DFT results

| Formula | Space group | System | Functional | Computed direct gap E_g,dir [eV] | measured |
|---|---|---|---|---|---|
| AgBr | F-43m | +1.5% biaxial strain in the (001) plane | GFN1-xTB (tight binding) | 2.578 | unstrained AgBr (phase not stated): smallest direct gap 4.44 eV (4.2 K, exciton peak plus binding energy, optical absorption) |